DFT results

## InMnY₂C (P4/mmm)
r2SCAN results
reflectivity (450 nm): 48 %
reflectivity (550 nm): 50 %
reflectivity (633 nm): 47 %
reflectivity (650 nm): 48 %

## Sn₃Te₂Se (P3̄m1)
r2SCAN+rVV10 results
reflectivity (450 nm): 70 %
reflectivity (550 nm): 72 %
reflectivity (633 nm): 70 %
reflectivity (650 nm): 70 %

## Ca2LaGa4 (Immm)
r2SCAN results
reflectivity (450 nm): 49 %
reflectivity (550 nm): 47 %
reflectivity (633 nm): 49 %
reflectivity (650 nm): 50 %

## Mn₅V₄Sc (P4/mmm)
r2SCAN results
reflectivity (450 nm): 46 %
reflectivity (550 nm): 46 %
reflectivity (633 nm): 48 %
reflectivity (650 nm): 49 %

## GaPdIrHf (F4̄3m)
r2SCAN results
reflectivity (450 nm): 40 %
reflectivity (550 nm): 44 %
reflectivity (633 nm): 34 %
reflectivity (650 nm): 33 %

## IrRuAcGe₂ (I4̄m2)
r2SCAN results
reflectivity (450 nm): 42 %
reflectivity (550 nm): 44 %
reflectivity (633 nm): 44 %
reflectivity (650 nm): 43 %

## Au₃Pd₃Ti₂ (R32)
r2SCAN results
reflectivity (450 nm): 54 %
reflectivity (550 nm): 46 %
reflectivity (633 nm): 50 %
reflectivity (650 nm): 52 %

## AlCuV₂ (P4/mmm)
r2SCAN results
reflectivity (450 nm): 56 %
reflectivity (550 nm): 55 %
reflectivity (633 nm): 51 %
reflectivity (650 nm): 50 %

## Sc₂N (P6₃mc)
r2SCAN results
reflectivity (450 nm): 27 %
reflectivity (550 nm): 33 %
reflectivity (633 nm): 36 %
reflectivity (650 nm): 40 %

## Pd₂SrBa (Amm2)
r2SCAN results
reflectivity (450 nm): 42 %
reflectivity (550 nm): 42 %
reflectivity (633 nm): 40 %
reflectivity (650 nm): 42 %

## Ni3Cu (R-3m)
r2SCAN results
reflectivity (450 nm): 58 %
reflectivity (550 nm): 64 %
reflectivity (633 nm): 68 %
reflectivity (650 nm): 69 %

## Bi2ZrF11 (Ibam)
r2SCAN results
reflectivity (450 nm): 5 %
reflectivity (550 nm): 3 %
reflectivity (633 nm): 5 %
reflectivity (650 nm): 6 %

## Mg₂LaP₂ (P3̄m1)
r2SCAN results
reflectivity (450 nm): 31 %
reflectivity (550 nm): 23 %
reflectivity (633 nm): 20 %
reflectivity (650 nm): 19 %

## PtIrBa₂N (P4/mmm)
r2SCAN+rVV10 results
reflectivity (450 nm): 44 %
reflectivity (550 nm): 45 %
reflectivity (633 nm): 46 %
reflectivity (650 nm): 46 %

## PbCs₂F₅ (Immm)
r2SCAN results
reflectivity (450 nm): 5 %
reflectivity (550 nm): 4 %
reflectivity (633 nm): 5 %
reflectivity (650 nm): 5 %

## SnAu₂Pd₉ (P4/mmm)
r2SCAN results
reflectivity (450 nm): 56 %
reflectivity (550 nm): 61 %
reflectivity (633 nm): 67 %
reflectivity (650 nm): 67 %